{"compound": "CsPb2F5", "space_group": "I4/mmm", "system": "(1 0 0) slab, 9.4-Å-thick slab", "method": "HSE06", "remark": "doubtful: the cells may differ in a second way, such as a distortion that only some of them made, so their differences needn't come from the stated change", "surface energy γ [J/m²]": 0.10}
{"compound": "SrAu5Zn", "space_group": "I-4m2", "system": "(100) surface, 7.1 Å film", "method": "r²SCAN-L", "remark": "doubtful: it includes the strain energy of another functional's geometry", "surface energy γ [J/m²]": 0.75}